Calculated properties

TaMo3Se7Te (Cm), neutral Se vacancy (site 3 of 7), 24-atom cell
functional: r²SCAN
density of states within about 0.4 eV of the Fermi level: 0.231 states/eV per atom

RuIr₃Si₂ (Pmc2₁, orthorhombic), substitutional Au impurity at the Ir site (Au(Ir)) (next to 6 Ir, 2 Ru and 5 Si), sublattice concentration 1/12
functional: TM
density of states within about 0.4 eV of the Fermi level: 0.501 states/eV per atom

MnCo₂Ge (Fm-3m, cubic), substitutional Ta impurity at the Ge site (Ta(Ge)), 25% Ta-doped
functional: PBEsol
density of states within about 0.4 eV of the Fermi level: 0.436 states/eV per atom
spin polarisation near the Fermi level: 29.47 %
net spin moment of the cell: 20.97 μB
largest spin moment on one atom: 3.304 μB

SrMgZn (P-6m2, hexagonal), substitutional Cu impurity at the Zn site (Cu(Zn)), sublattice concentration 1/12
functional: PBEsol
density of states within about 0.4 eV of the Fermi level: 0.750 states/eV per atom

SrAg₆Zn₆ (C2/m, monoclinic), substitutional Au impurity at the Zn site (Au(Zn)) (site 1 of 2), sublattice concentration 1/12
functional: r²SCAN
density of states within about 0.4 eV of the Fermi level: 0.321 states/eV per atom

Ag₂V₃S₆Se (P31m, trigonal)
functional: r²SCAN
density of states within about 0.4 eV of the Fermi level: 0.463 states/eV per atom

Ta₂CN (P-6m2, hexagonal), neutral vacancy on the C sublattice (V(C)), supercell size: 36 atoms
functional: PBEsol
density of states within about 0.4 eV of the Fermi level: 0.480 states/eV per atom

L12 MnPt₃ (Pm-3m, cubic), substitutional Li impurity at the Pt site (Li(Pt)), sublattice concentration 1/24
functional: PBEsol
density of states within about 0.4 eV of the Fermi level: 0.862 states/eV per atom
spin polarisation near the Fermi level: 40.82 %
net spin moment of the cell: 32.76 μB
largest spin moment on one atom: 3.741 μB

SnSi3CGe3 (Pm), P substituting for Ge (site 3 of 6), 1 in 12
functional: HSE06
density of states within about 0.4 eV of the Fermi level: 0.080 states/eV per atom

Y₄Au₃Zn (Pmm2, orthorhombic), neutral vacancy on the Zn sublattice (V(Zn)), supercell size: 32 atoms
functional: r²SCAN
density of states within about 0.4 eV of the Fermi level: 0.758 states/eV per atom

CaPd₆Bi (P4/mmm, tetragonal), substitutional Ti impurity at the Ca site (Ti(Ca)), sublattice concentration 1/4
functional: r²SCAN
density of states within about 0.4 eV of the Fermi level: 0.428 states/eV per atom

Sr₂AgGa (P2₁/m, monoclinic)
functional: optB88-vdW
density of states within about 0.4 eV of the Fermi level: 0.719 states/eV per atom

Y₈CN₃ (R-3m, rhombohedral), substitutional Ta impurity at the Y site (Ta(Y)) (next to 3 N), sublattice concentration 1/32
functional: MVS
density of states within about 0.4 eV of the Fermi level: 0.581 states/eV per atom

Sr₂Ag₄GaSn₃ (C222, orthorhombic), substitutional Sb impurity at the Sn site (Sb(Sn)) (4-fold site), sublattice concentration 1/9
functional: rev-vdW-DF2
density of states within about 0.4 eV of the Fermi level: 0.443 states/eV per atom

Sr6PtBi2 (P-62m), neutral Sr vacancy (11-fold site), 27-atom cell
functional: PBEsol
density of states within about 0.4 eV of the Fermi level: 0.637 states/eV per atom

Y₂Pd₆P₃ (P31m, trigonal), substitutional S impurity at the P site (S(P)), sublattice concentration 1/9
functional: r2SCAN-L
density of states within about 0.4 eV of the Fermi level: 0.454 states/eV per atom

Sc₄CNO₂ (I4/mmm, tetragonal)
functional: r²SCAN
density of states within about 0.4 eV of the Fermi level: 0.189 states/eV per atom

YAg₉Bi₂ (P-1, triclinic), neutral vacancy on the Ag sublattice (V(Ag)) (site 3 of 3), supercell size: 36 atoms
functional: HSE06
density of states within about 0.4 eV of the Fermi level: 0.356 states/eV per atom

HfZr₂NbZn₈ (Cm, monoclinic)
functional: HSE06
density of states within about 0.4 eV of the Fermi level: 0.709 states/eV per atom

Ca2PtGe2 (C2/m), Pb substituting for Ge (4-fold site), 1 in 12
functional: HISS
density of states within about 0.4 eV of the Fermi level: 0.306 states/eV per atom

Ta₂Nb₄As₃P₃ (Cm, monoclinic)
functional: optB88-vdW
density of states within about 0.4 eV of the Fermi level: 0.273 states/eV per atom

Co₂PtNi (I4/mmm, tetragonal), neutral Ni on the Pt site (Ni(Pt)), supercell size: 36 atoms
functional: MS-PBEl
density of states within about 0.4 eV of the Fermi level: 0.816 states/eV per atom
spin polarisation near the Fermi level: -56.85 %
net spin moment of the cell: 43.41 μB
largest spin moment on one atom: 1.980 μB

Cu₇In (Fm-3m, cubic), neutral vacancy on the In sublattice (V(In)), supercell size: 32 atoms
functional: LDA
density of states within about 0.4 eV of the Fermi level: 0.295 states/eV per atom

Ti₂W₅ (R-3m, rhombohedral), substitutional Ta impurity at the W site (Ta(W)) (next to 6 Ti and 8 W), 2.86% Ta-doped
functional: MS-B86bl
density of states within about 0.4 eV of the Fermi level: 0.858 states/eV per atom

Ca8Sb5P (I-4), neutral Sb vacancy (site 2 of 2), 28-atom cell
functional: GAM
density of states within about 0.4 eV of the Fermi level: 0.366 states/eV per atom

TiMoCN (P3, trigonal), neutral vacancy on the N sublattice (V(N)), supercell size: 36 atoms
functional: HSE06
density of states within about 0.4 eV of the Fermi level: 0.281 states/eV per atom

In2Al2N3P (Pm)
functional: OFR2
density of states within about 0.4 eV of the Fermi level: 0.054 states/eV per atom

Sc₄AgAl₃ (Pmmm, orthorhombic)
functional: mBEEF
density of states within about 0.4 eV of the Fermi level: 0.600 states/eV per atom

half-Heusler HoPtSb
functional: PBEsol
density of states within about 0.4 eV of the Fermi level: 1.883 states/eV per atom
spin polarisation near the Fermi level: -82.74 %
largest spin moment on one atom: 3.690 μB

Pd2Te3 (P-3m1), neutral Pd vacancy (7-fold site), 30-atom cell
functional: vdW-DF-C09
density of states within about 0.4 eV of the Fermi level: 0.535 states/eV per atom

Ca₃Pd₉B₂Ge (P-3m1, trigonal), substitutional Ga impurity at the B site (Ga(B)), sublattice concentration 1/4
functional: OFR2
density of states within about 0.4 eV of the Fermi level: 0.326 states/eV per atom

Pt₄Ag₅ (I4/mmm, tetragonal), neutral Pt on the Ag site (Pt(Ag)) (next to 6 Ag and 6 Pt), supercell size: 27 atoms
functional: r²SCAN
density of states within about 0.4 eV of the Fermi level: 0.690 states/eV per atom